Computed values

At the DD-PBE0 on HSE06 geometries level, the complex formed by a lutetium-on-hafnium substitution and an yttrium-on-hafnium substitution in monoclinic HfO2 (charge -1, spin 1/2, about C1 symmetry, nucleus: Hf with 7 O at 2.04 to 2.26 Å, 3.91 Å from the atom with the most spin) (remark: this charge is never the stable one; the isotropic part lacks core polarization) shows an isotropic component of the ¹⁷⁷Hf hyperfine tensor of -2.76 MHz and a ¹⁷⁷Hf dipolar HFC A_dip (A∥ = A_iso + 2A_dip) of -0.05 MHz.